r²SCAN+rVV10 run on BaPd2Ge (R-3m, #166), (11-20) facet, 8.7 Å thick finished: workfunction = 3.26 eV
DFT (r2SCAN) run on Sr5Ga2 (C2/c, #15), (001) facet, 12.1 Å thick finished: workfunction = 2.77 eV
DFT (PBEsol) run on BaGaAl (P4/nmm, #129), (100) facet, 6.7 Å thick finished: workfunction = 3.04 eV
DFT (LDA) run on Ti3MoRu2 (P4/mmm, #123), (101) facet, 11.6 Å thick finished: workfunction = 4.06 eV
DFT (PBEsol) run on Ba2GaAsP (Pmmn), (100) surface, 4.3 Å film finished: workfunction = 3.00 eV
rev-vdW-DF2 run on Hf4SbAsP2 (P-6m2), (11-20) surface, 9.3 Å film finished: workfunction = 4.26 eV
hybrid DFT (HSE06) run on GaSb (gallium antimonide), slab cut parallel to the (100) plane, about 14 Å thick, with bismuth in place of the outermost antimony (remark: doubtful) finished: workfunction = 4.22 eV
DFT (LDA) run on PtCu2 (P-3m1), (11-20) surface, 8.0 Å film finished: workfunction = 4.97 eV
hybrid DFT (HSE06) run on Sc4PtNi2Au (R-3m), (11-20) surface, 11.4 Å film finished: workfunction = 3.51 eV
r²SCAN+SOC run on SrPt2CuSi2 (P-3m1), (10-10) surface, 14.4 Å film finished: workfunction = 4.40 eV
hybrid DFT (HSE06) run on NbPd3Zn2 (P4/mmm, #123), (110) facet, 4.0 Å thick finished: workfunction = 4.34 eV
DFT (PBEsol) run on Sc3Rh2 (P-3m1, #164), (0001) facet, 11.0 Å thick finished: workfunction = 2.84 eV
hybrid DFT (HSE06) run on SrNi2Ga2 (I4/mmm, #139), (100) facet, 12.4 Å thick finished: workfunction = 3.63 eV
HSEsol run on Mg4Cu5Zn (P4/mmm), (110) surface, 8.7 Å film finished: workfunction = 3.92 eV
DFT (r2SCAN) run on PtPdZn4 (C2/m), (100) surface, 12.2 Å film (remark: doubtful) finished: workfunction = 3.93 eV
hybrid DFT (HSE06) run on Ge11C (C2, #5), (100) facet, 12.2 Å thick (remark: doubtful) finished: workfunction = 4.39 eV
hybrid DFT (HSE06) run on Bi3SeS3 (P21/m, #11), (010) facet, 9.6 Å thick finished: workfunction = 4.02 eV
DFT (PBEsol) run on FeAl (iron monoaluminide) (Imma, #74), (001) facet, 8.2 Å thick finished: workfunction = 4.35 eV
DFT (LDA) run on V7Sn (I4/mmm), (100) surface, 4.3 Å film finished: workfunction = 4.69 eV
HISS run on HfZr5In6 (Immm, #71), (001) facet, 19.8 Å thick finished: workfunction = 3.98 eV
HSEsol run on Ba2As (I4/mmm, #139), (100) facet, 9.8 Å thick finished: workfunction = 1.97 eV
hybrid DFT (HSE06) run on Cr3N2, slab cut parallel to the (0001) plane, roughly 7 angstroms thick finished: workfunction = 5.69 eV
DFT (PBEsol) run on HfTaSi, slab cut parallel to the (100) plane, thickness t ≈ 11 Å (ordered-cell indices) finished: workfunction = 4.24 eV
hybrid DFT (HSE06) run on La4HfAs5 (I4), (100) surface, 18.8 Å film finished: workfunction = 3.18 eV